Fe2TiAl [Fm-3m] / DFT-r2SCAN / largest site-resolved magnetic moment 0.79 μB / saturation magnetisation μ_0M_s 0.23 T / spin polarization ratio at the Fermi energy (absolute value) 93 % / magnetic energy difference ΔE = E_other − EFM (lowest-energy other order) 27 meV per magnetic atom [measured: Fe2TiAl (phase not stated): saturation moment per atom 0.0275 μB (4.2 K)]
spinel MgLu2Se4, (310)-oriented surface / r2SCAN+rVV10 / surface energy σ 0.83 J m⁻²
Tb2CaSe4 [P2/m, #10] / r2SCAN+rVV10 / crystallographic density Dx 5.69 g cm⁻³ / energy relative to the most stable decomposition products 30 meV per atom
Sn8Ge15RuO48 [P1, #1] / DFT-r2SCAN / V/N 13.4 Å³/atom
Ba3CoC3N3 [P63/m, #176], temperature: 300, carriers: electrons, doping: 19 / DFT-r2SCAN / electron mobility μe at room temperature along the second-highest-mobility axis (AMSET) 13 cm2/V·s / relative contribution of polar optical phonons to electron scattering in the pure crystal at room temperature 100 % / electron POP scattering rate at room temperature (undoped crystal) 141.7 per ps / electron mobility at n = 10¹⁹ cm⁻³ and 300 K (AMSET) 18 cm2/V·s / electrical conductivity at an electron concentration of 10¹⁹ cm⁻³ and 300 K (AMSET) 29 S/cm / peak n-type thermoelectric power factor S²σ at room temperature along the most favorable axis, from AMSET 6.3 μW/(cm K²)
ScFe3Si2 [Pmmn] / DFT-r2SCAN / shear modulus G 73 GPa / modulus of elasticity 187 GPa
CsRu2As2 [I4/mmm], (001) surface / DFT-r2SCAN / work function φ 1.00 eV
ReSbO6 [R-3, #148] / DFT-HSE06 / theoretical minimum direct energy gap 3.49 eV
α-silicon nitride [P31c, #159], Al substituting for Si (Al_Si) / the study of a defect (r2SCAN, along one configuration coordinate) / FWHM of the defect emission band at room temperature 0.64 eV / total Huang-Rhys (HR) factor of the defect centre 8.4
ZrMg4N4 [P-1, #2] / r2SCANh / theoretical minimum direct energy gap 2.66 eV / crystallographic density Dx 3.55 g cm⁻³ / energy relative to the most stable decomposition products 120 meV per atom
CuSbS [Pnma], (301) surface / DFT-r2SCAN / surface energy σ 0.34 J m⁻²
V2CrLi3O6 [C2/m, #12] / r2SCAN+U+rVV10 / crystallographic density Dx 4.27 g cm⁻³ / energy relative to the most stable decomposition products 2 meV per atom